## SrCrF₄ [I4/mcm, No. 140], spins alternating (101) planes
PBEsol+SOC results
max. atomic spin moment ms: 3.627 μ_B
magnitude of the largest atomic orbital magnetic moment: 0.027 μ_B

## Ca₃Sb₂P [P6̄2m, No. 189]
MACE-MPA-0 (machine-learned potential) results
Hill shear modulus: 20.29 GPa
Young's modulus (Voigt–Reuss–Hill average): 51.95 GPa
second-order elastic constant C11: 59.27 GPa
second-order elastic constant C12: 27.92 GPa
second-order elastic constant C13: 21.17 GPa
second-order elastic constant C33: 101.8 GPa